DFT results

PBEsol predicts that a neutral O vacancy (VO) in Ba2HfFeO6 (Fm-3m) (30-atom simulation cell, with respect to the elemental phases) (remark: doubtful: the cells may be in different spin or electronic states, so their differences needn't come from the stated change) has a formation energy E_f of 3.97 eV.